First-principles data

r2SCAN predicts that the O atom (of those within 4 Å) whose 1s level changes most at an O vacancy (charge 0) in amorphous In-Ga-Zn oxide (In:Ga:Zn = 1:2:1) (remark: such values missed their lab check; a learned potential made the glass; some sites include a lasting rearrangement of the glass) has a mean magnitude of the ¹⁷O quadrupolar coupling constant C_Q over the 4 sites coordinated by 1 In and 2 Ga of 5.52 MHz, a size of the quadrupole coupling C_Q of ¹⁷O, mean over the 9 sites where it's bonded to 1 In, 1 Ga and 1 Zn of 5.12 MHz and a size of the quadrupole coupling C_Q of ¹⁷O, mean over the 3 sites where it's bonded to 1 In, 1 Ga and 2 Zn of 2.37 MHz.
HSE06 on r2SCAN geometries gives the O atom (of those within 4 Å) whose 1s level changes most at an O vacancy holding one H (charge -1; with two electrons trapped on metals) in amorphous In-Zn oxide (In:Zn = 1:2) (remark: such values missed their lab check; a learned potential made the glass; most sites may ionize in a larger cell; some sites include a lasting rearrangement of the glass; most sites are probably less stable than at charge +1) a mean magnitude of the ¹⁷O quadrupolar coupling constant C_Q over the 6 sites coordinated by 1 In and 3 Zn of 2.61 MHz and a size of the quadrupole coupling C_Q of ¹⁷O, mean over the 3 sites where it's bonded to 4 Zn of 2.56 MHz.
r2SCAN gives the O atom (of those within 4 Å) whose 1s level changes most at an O vacancy holding one H (charge +1) in amorphous In2O3 (remark: such values missed their lab check; a learned potential made the glass; some sites include a lasting rearrangement of the glass) a ¹⁷O C_Q magnitude (mean of 21 sites) of 3.49 MHz, a min abs(C_Q) of ¹⁷O over 21 sites of 1.10 MHz, a max abs(C_Q) of ¹⁷O over 21 sites of 5.99 MHz, a 1σ width of the distribution of oxygen-17 quadrupolar coupling (C_Q) magnitudes over 21 sites of 1.58 MHz, a size of the quadrupole coupling C_Q of ¹⁷O, mean over the 10 sites where it's bonded to 3 In of 4.96 MHz and a size of the quadrupole coupling C_Q of ¹⁷O, mean over the 11 sites where it's bonded to 4 In of 2.16 MHz.
HSE06 on r2SCAN geometries gives a hydroxyl's O at interstitial H (charge +1) in amorphous Ga-Zn oxide (Ga:Zn = 1:2) (remark: such values missed their lab check; a learned potential made the glass; most sites include a lasting rearrangement of the glass) a size of the quadrupole coupling C_Q of ¹⁷O, mean over the 3 sites where it's bonded to 2 Zn of 6.73 MHz and a size of the quadrupole coupling C_Q of ¹⁷O, mean over the 9 sites where it's bonded to 3 Zn of 5.45 MHz.